Calculated properties

Compound  Theory  Remark  Result
the gas-phase reaction MoEt4 → MoHEt3 + C2H4  ωB97M-V//PBE0-D3(BJ)  not checked against measurements  enthalpy of activation at 298 K (one step) 130.6 kJ/mol; Gibbs free energy of activation at 298 K and 1 bar (one step) 144 kJ/mol; Gibbs free energy of activation at 500 K and 1 bar (one step) 150 kJ/mol; Gibbs free energy of activation at 700 K and 1 bar (one step) 155 kJ/mol
the gas-phase ligand exchange PtCl2(CO)2 + SiH(CH3)3 → PtHCl(CO)2 + SiCl(CH3)3  ωB97M-V//ωB97X-D3(BJ)  not checked against measurements; a far lower saddle may exist  activation enthalpy at 298 K relative to the separated reactants on the singlet surface 82.0 kJ/mol
the gas-phase reaction Mo(OtBu)6 → Mo(OH)(OtBu)5 + Me2C=CH2  r2SCAN-D4//PBE0-D3(BJ)  not checked against measurements  enthalpy of activation at 298 K (one step) 174.8 kJ/mol
gas-phase reaction V(OEt)4 + NH3 → V(NH2)(OEt)3 + EtOH  ωB97M-V//PBE0-D3(BJ)  not checked against measurements; the barrier from the reactants' complex may be much higher  apparent enthalpy barrier of the single step at 298 K, relative to infinitely separated reactants 53.6 kJ/mol; activation Gibbs energy ΔG‡ at 298 K and 1 bar for a single step, with separated reactants as the zero of energy 104 kJ/mol; activation Gibbs energy ΔG‡ at 500 K and 1 bar for a single step, with separated reactants as the zero of energy 139 kJ/mol; activation Gibbs energy ΔG‡ at 700 K and 1 bar for a single step, with separated reactants as the zero of energy 172 kJ/mol